DFT results

We ran PET-OMat-S (machine-learned potential) on NbRh3 in Pm-3m and found that its bulk modulus is 240 GPa.